Computed values

a-GaZnO (Ga:Zn = 5:1), O atom (bonded to 2 Ga and 1 Zn; 3.39 Å from the defect) at an O vacancy holding two H (charge 0; as two H on metals; the missing O was bonded to 3 Ga; nearest metals Ga at 1.9 Å, Ga at 2.1 Å, Ga at 2.6 Å, Ga at 3.0 Å and Ga at 3.4 Å) / r2SCAN meta-GGA (remark: not checked against measurements; a learned potential made the glass; with the core hole its sign may differ) / O 1s XPS binding energy shift (initial-state approximation) referenced to the mean of all O sites in the defect-free film: 0.00 eV / initial-state contribution to the O 1s binding energy shift, referenced to the same atom with no defect present: 0.02 eV
glassy InGaZnO4, O atom (neighbours Zn at 1.98 Å (which has 5 O), Zn at 1.99 Å (5 O), In at 2.09 Å (6 O), In at 2.40 Å (5 O); 2.6 Å from the defect) at an O vacancy holding one H (charge -1; as H on metal; the missing O was bonded to 1 In and 2 Ga; nearest metals Ga at 1.7 Å, Ga at 1.8 Å, In at 2.4 Å, Zn at 2.8 Å and Zn at 3.2 Å) / r2SCAN meta-GGA (remark: not checked against measurements; a learned potential made the glass; metals trap two of the electrons, and in HSE06 such forms are almost never as stable as charge +1; without the cell's charged background, about 0.2 eV higher per unit of positive charge; with the core hole its sign may differ) / O 1s XPS binding energy shift (initial-state approximation) referenced to the mean of all O sites in the defect-free film: -0.37 eV / initial-state contribution to the O 1s binding energy shift, referenced to the same atom with no defect present: -0.47 eV
amorphous In-Zn oxide (In:Zn = 1:5), O atom (bonded to 1 In and 3 Zn; 3.10 Å from the defect) at an O vacancy (charge +2; the missing O was bonded to 2 In and 2 Zn; nearest metals In at 2.2 Å, Zn at 2.2 Å, In at 2.4 Å, Zn at 2.5 Å and Zn at 3.2 Å) / r2SCAN meta-GGA (remark: not checked against measurements; a learned potential made the glass; the structure isn't a minimum in HSE06; without the cell's charged background, about 0.2 eV higher per unit of positive charge; with the core hole its sign may differ) / O 1s XPS binding energy shift (initial-state approximation) referenced to the mean of all O sites in the defect-free film: -0.03 eV / initial-state contribution to the O 1s binding energy shift, referenced to the same atom with no defect present: 0.04 eV
a-InGaO (In:Ga = 1:2), O atom (bonded to 2 In and 1 Ga; 3.46 Å from the defect) at an O vacancy with one H 2.7 Å away (charge -1; as H on metal; the missing O was bonded to 1 In and 2 Ga; the metals nearest to the vacant site are Ga at 0.8 Å, In at 2.3 Å, Ga at 2.8 Å, Ga at 3.2 Å and Ga at 3.5 Å) / r2SCAN meta-GGA (remark: not checked against measurements; a learned potential made the glass; metals trap two of the electrons, and in HSE06 such forms are almost never as stable as charge +1; without the cell's charged background, about 0.2 eV higher per unit of positive charge; with the core hole its sign may differ) / O 1s XPS binding energy shift (initial-state approximation) referenced to the mean of all O sites in the defect-free film: -0.63 eV / initial-state contribution to the O 1s binding energy shift, referenced to the same atom with no defect present: 0.17 eV
amorphous In-Ga-Zn oxide (In:Ga:Zn = 1:1:4), O atom (bonded to 1 Ga and 2 Zn; 2.84 Å from the defect) at an O vacancy holding one H (charge -1; as H on metal; the missing O was bonded to 1 In, 1 Ga and 2 Zn; nearest metals Ga at 1.9 Å, Zn at 2.1 Å, In at 2.4 Å, Zn at 2.6 Å and In at 3.3 Å) / r2SCAN meta-GGA (remark: not checked against measurements; a learned potential made the glass; it may ionize in a larger cell; metals trap two of the electrons, and in HSE06 such forms are almost never as stable as charge +1; without the cell's charged background, about 0.2 eV higher per unit of positive charge; with the core hole its sign may differ) / O 1s XPS binding energy shift (initial-state approximation) referenced to the mean of all O sites in the defect-free film: 0.00 eV / initial-state contribution to the O 1s binding energy shift, referenced to the same atom with no defect present: -0.06 eV
amorphous oxide with a metal composition of In:Ga:Zn = 2:3:1, O atom (neighbours Zn at 1.96 Å (which has 4 O), Ga at 2.03 Å (5 O), In at 2.11 Å (6 O), In at 2.33 Å (6 O)), quenched, defect-free, sample ID 6 / r2SCAN meta-GGA (remark: not checked against measurements; a learned potential made the glass) / O 1s XPS binding energy shift (initial-state approximation) referenced to the mean of all O sites in the defect-free film: 0.28 eV
a-InGaO (In:Ga = 2:1), O atom (bonded to 2 In and 2 Ga; 3.18 Å from the defect) at interstitial H (charge +1; as a hydroxyl; nearest metals Ga at 2.4 Å, Ga at 2.4 Å, Ga at 2.4 Å, In at 2.8 Å and In at 2.9 Å) / r2SCAN meta-GGA (remark: not checked against measurements; a learned potential made the glass; without the cell's charged background, about 0.2 eV higher per unit of positive charge; with the core hole its sign may differ) / O 1s XPS binding energy shift (initial-state approximation) referenced to the mean of all O sites in the defect-free film: -0.05 eV / initial-state contribution to the O 1s binding energy shift, referenced to the same atom with no defect present: 0.11 eV
a-InGaO (In:Ga = 1:1), O atom (bonded to 1 In and 2 Ga; 3.89 Å from the defect) at interstitial H (charge -1; as H on metal; nearest metals In at 1.8 Å, In at 2.2 Å, In at 2.5 Å, Ga at 3.0 Å and Ga at 3.2 Å) / r2SCAN meta-GGA (remark: not checked against measurements; a learned potential made the glass; usually not the lowest form at this charge; without the cell's charged background, about 0.2 eV higher per unit of positive charge; with the core hole its sign may differ) / O 1s XPS binding energy shift (initial-state approximation) referenced to the mean of all O sites in the defect-free film: 0.40 eV / initial-state contribution to the O 1s binding energy shift, referenced to the same atom with no defect present: -0.09 eV
amorphous In-Zn oxide (In:Zn = 1:2), O atom (bonded to 2 In and 2 Zn; 2.66 Å from the defect) at interstitial H (charge -1; as a hydroxyl; nearest metals Zn at 2.2 Å, Zn at 2.5 Å, Zn at 2.6 Å, In at 2.8 Å and In at 2.9 Å) / r2SCAN meta-GGA (remark: not checked against measurements; a learned potential made the glass; it may ionize in a larger cell; metals trap two of the electrons, and in HSE06 such forms are almost never as stable as charge +1; without the cell's charged background, about 0.2 eV higher per unit of positive charge; with the core hole its sign may differ) / O 1s XPS binding energy shift (initial-state approximation) referenced to the mean of all O sites in the defect-free film: 0.20 eV / initial-state contribution to the O 1s binding energy shift, referenced to the same atom with no defect present: -0.14 eV
a-GaZnO (Ga:Zn = 2:1), O atom (bonded to 3 Ga; to 2 Ga and 1 Zn without the defect; 2.98 Å from the defect) at an O vacancy holding two H (charge +2; as one H on metal and a hydroxyl; the missing O was bonded to 2 Ga and 1 Zn; nearest metals Ga at 1.7 Å, Zn at 2.0 Å, Ga at 2.5 Å, Zn at 2.9 Å and Ga at 3.1 Å) / r2SCAN meta-GGA (remark: not checked against measurements; a learned potential made the glass; includes a lasting rearrangement of the glass; without the cell's charged background, about 0.2 eV higher per unit of positive charge; with the core hole its sign may differ) / O 1s XPS binding energy shift (initial-state approximation) referenced to the mean of all O sites in the defect-free film: -0.16 eV / initial-state contribution to the O 1s binding energy shift, referenced to the same atom with no defect present: 0.41 eV
a-InZnO (In:Zn = 5:1), O atom (bonded to 3 In; to 4 In without the defect; 3.40 Å from the defect) at interstitial H (charge -1; as a hydroxyl; nearest metals In at 2.5 Å, In at 2.5 Å, In at 2.6 Å, In at 2.9 Å and In at 2.9 Å) / r2SCAN meta-GGA (remark: not checked against measurements; a learned potential made the glass; the structure isn't a minimum in HSE06; it may ionize in a larger cell; metals trap two of the electrons, and in HSE06 such forms are almost never as stable as charge +1; includes a lasting rearrangement of the glass; without the cell's charged background, about 0.2 eV higher per unit of positive charge; with the core hole its sign may differ) / O 1s XPS binding energy shift (initial-state approximation) referenced to the mean of all O sites in the defect-free film: -1.04 eV / initial-state contribution to the O 1s binding energy shift, referenced to the same atom with no defect present: -1.14 eV
glassy Ga2O3, O atom (bonded to 3 Ga; 3.23 Å from the defect) at interstitial H (charge -1; as H on metal; nearest metals Ga at 1.6 Å, Ga at 1.9 Å, Ga at 2.9 Å, Ga at 3.0 Å and Ga at 3.4 Å) / r2SCAN meta-GGA (remark: not checked against measurements; a learned potential made the glass; usually not the lowest form at this charge; includes a lasting rearrangement of the glass; without the cell's charged background, about 0.2 eV higher per unit of positive charge; with the core hole its sign may differ) / O 1s XPS binding energy shift (initial-state approximation) referenced to the mean of all O sites in the defect-free film: -0.41 eV / initial-state contribution to the O 1s binding energy shift, referenced to the same atom with no defect present: 0.00 eV
amorphous oxide with a metal composition of In:Ga:Zn = 2:1:3, O atom (bonded to 1 Ga and 3 Zn; 2.15 Å from the defect) at an O vacancy (charge +2; the missing O was bonded to 2 Ga and 1 Zn; nearest metals Ga at 1.4 Å, Zn at 2.2 Å, Ga at 2.5 Å, Zn at 2.7 Å and Zn at 2.8 Å) / r2SCAN meta-GGA (remark: not checked against measurements; a learned potential made the glass; includes a lasting rearrangement of the glass; without the cell's charged background, about 0.2 eV higher per unit of positive charge; with the core hole its sign may differ) / O 1s XPS binding energy shift (initial-state approximation) referenced to the mean of all O sites in the defect-free film: 0.25 eV / initial-state contribution to the O 1s binding energy shift, referenced to the same atom with no defect present: 0.07 eV
a-GaZnO (Ga:Zn = 1:1), O atom (bonded to 2 Ga and 1 Zn; 3.72 Å from the defect) at interstitial H (charge +1; as a hydroxyl; nearest metals Ga at 2.4 Å, Zn at 2.6 Å, Ga at 2.7 Å, Zn at 2.9 Å and Ga at 3.1 Å) / r2SCAN meta-GGA (remark: not checked against measurements; a learned potential made the glass; without the cell's charged background, about 0.2 eV higher per unit of positive charge; with the core hole its sign may differ) / O 1s XPS binding energy shift (initial-state approximation) referenced to the mean of all O sites in the defect-free film: 0.09 eV / initial-state contribution to the O 1s binding energy shift, referenced to the same atom with no defect present: 0.18 eV
amorphous In-Ga-Zn oxide (In:Ga:Zn = 3:1:1), O atom (bonded to 2 In and 2 Zn; 3.68 Å from the defect) at interstitial H (charge +1; as a hydroxyl; nearest metals Zn at 2.3 Å, In at 2.6 Å, In at 2.6 Å, In at 2.6 Å and In at 3.0 Å) / r2SCAN meta-GGA (remark: not checked against measurements; a learned potential made the glass; the structure isn't a minimum in HSE06; includes a lasting rearrangement of the glass; without the cell's charged background, about 0.2 eV higher per unit of positive charge; with the core hole its sign may differ) / O 1s XPS binding energy shift (initial-state approximation) referenced to the mean of all O sites in the defect-free film: 0.35 eV / initial-state contribution to the O 1s binding energy shift, referenced to the same atom with no defect present: 0.00 eV
a-GaZnO (Ga:Zn = 1:5), O atom (bonded to 4 Zn; to 5 Zn without the defect; 3.63 Å from the defect) at interstitial H (charge -1; as a hydroxyl; nearest metals Zn at 2.3 Å, Zn at 2.3 Å, Ga at 2.4 Å, Zn at 2.4 Å and Zn at 2.6 Å) / r2SCAN meta-GGA (remark: not checked against measurements; a learned potential made the glass; it may ionize in a larger cell; metals trap two of the electrons, and in HSE06 such forms are almost never as stable as charge +1; without the cell's charged background, about 0.2 eV higher per unit of positive charge; with the core hole its sign may differ) / O 1s XPS binding energy shift (initial-state approximation) referenced to the mean of all O sites in the defect-free film: -0.18 eV / initial-state contribution to the O 1s binding energy shift, referenced to the same atom with no defect present: -0.36 eV
a-InGaO (In:Ga = 1:5), O atom (bonded to 3 Ga; 2.97 Å from the defect) at an O vacancy holding one H (charge -1; as H on metal; the missing O was bonded to 3 Ga; nearest metals Ga at 1.6 Å, Ga at 1.8 Å, Ga at 2.5 Å, Ga at 3.4 Å and Ga at 3.6 Å) / r2SCAN meta-GGA (remark: not checked against measurements; a learned potential made the glass; metals trap two of the electrons, and in HSE06 such forms are almost never as stable as charge +1; without the cell's charged background, about 0.2 eV higher per unit of positive charge; with the core hole its sign may differ) / O 1s XPS binding energy shift (initial-state approximation) referenced to the mean of all O sites in the defect-free film: -0.17 eV / initial-state contribution to the O 1s binding energy shift, referenced to the same atom with no defect present: -0.26 eV
amorphous oxide with a metal composition of In:Ga:Zn = 10:1:1, O atom (bonded to 2 In, 1 Ga and 1 Zn; 3.13 Å from the defect) at an O vacancy holding two H (charge +2; as one H on metal and a hydroxyl; the missing O was bonded to 2 Ga and 1 Zn; nearest metals Ga at 1.8 Å, Zn at 1.9 Å, Ga at 2.8 Å, Ga at 3.2 Å and In at 3.5 Å) / r2SCAN meta-GGA (remark: not checked against measurements; a learned potential made the glass; without the cell's charged background, about 0.2 eV higher per unit of positive charge; with the core hole its sign may differ) / O 1s XPS binding energy shift (initial-state approximation) referenced to the mean of all O sites in the defect-free film: -0.09 eV / initial-state contribution to the O 1s binding energy shift, referenced to the same atom with no defect present: -0.02 eV
amorphous oxide with a metal composition of In:Ga:Zn = 1:4:1, O atom (neighbours Ga at 1.83 Å (which has 4 O), Ga at 1.85 Å (4 O), In at 2.24 Å (5 O); 2.34 Å from the defect) at an O vacancy (charge +2; the missing O was bonded to 2 Ga and 1 Zn; nearest metals Ga at 2.1 Å, Ga at 2.4 Å, Ga at 2.8 Å, Ga at 3.0 Å and Zn at 3.2 Å) / r2SCAN meta-GGA (remark: not checked against measurements; a learned potential made the glass; without the cell's charged background, about 0.2 eV higher per unit of positive charge; with the core hole its sign may differ) / O 1s XPS binding energy shift (initial-state approximation) referenced to the mean of all O sites in the defect-free film: 0.49 eV / initial-state contribution to the O 1s binding energy shift, referenced to the same atom with no defect present: 0.91 eV
amorphous oxide with a metal composition of In:Ga:Zn = 2:1:1, O atom (bonded to 1 In and 3 Zn; 2.85 Å from the defect) at an O vacancy with one H 2.1 Å away (charge -1; as H on metal; the missing O was bonded to 2 In and 1 Ga; the metals nearest to the vacant site are Ga at 1.5 Å, In at 1.7 Å, In at 2.3 Å, Ga at 3.8 Å and In at 3.9 Å) / r2SCAN meta-GGA (remark: not checked against measurements; a learned potential made the glass; metals trap two of the electrons, and in HSE06 such forms are almost never as stable as charge +1; without the cell's charged background, about 0.2 eV higher per unit of positive charge; with the core hole its sign may differ) / O 1s XPS binding energy shift (initial-state approximation) referenced to the mean of all O sites in the defect-free film: -0.24 eV / initial-state contribution to the O 1s binding energy shift, referenced to the same atom with no defect present: -0.21 eV
amorphous Ga-Zn oxide (Ga:Zn = 1:2), O atom (neighbours Zn at 1.86 Å (which has 2 O), Zn at 1.90 Å (4 O), Zn at 2.05 Å (4 O), Zn at 2.10 Å (4 O); 2.67 Å from the defect) at an O vacancy (charge 0; the missing O was bonded to 1 Ga and 3 Zn; nearest metals Zn at 1.4 Å, Ga at 1.7 Å, Zn at 2.5 Å, Zn at 2.7 Å and Zn at 2.8 Å) / r2SCAN meta-GGA (remark: not checked against measurements; a learned potential made the glass; with the core hole its sign may differ) / O 1s XPS binding energy shift (initial-state approximation) referenced to the mean of all O sites in the defect-free film: -0.04 eV / initial-state contribution to the O 1s binding energy shift, referenced to the same atom with no defect present: 0.50 eV
amorphous oxide with a metal composition of In:Ga:Zn = 1:2:1, O atom (bonded to 1 In and 2 Ga; 2.95 Å from the defect) at an O vacancy (charge +2; the missing O was bonded to 1 In and 2 Ga; nearest metals In at 2.4 Å, Ga at 2.4 Å, Zn at 2.7 Å, Zn at 2.8 Å and Zn at 3.0 Å) / r2SCAN meta-GGA (remark: not checked against measurements; a learned potential made the glass; without the cell's charged background, about 0.2 eV higher per unit of positive charge; with the core hole its sign may differ) / O 1s XPS binding energy shift (initial-state approximation) referenced to the mean of all O sites in the defect-free film: -0.54 eV / initial-state contribution to the O 1s binding energy shift, referenced to the same atom with no defect present: -0.06 eV
amorphous oxide with a metal composition of In:Ga:Zn = 4:1:1, O atom (neighbours Ga at 1.90 Å (which has 5 O), Zn at 2.05 Å (4 O), Zn at 2.06 Å (4 O), In at 2.16 Å (7 O)), quenched, defect-free, sample ID 6 / r2SCAN meta-GGA (remark: not checked against measurements; a learned potential made the glass) / O 1s XPS binding energy shift (initial-state approximation) referenced to the mean of all O sites in the defect-free film: -0.08 eV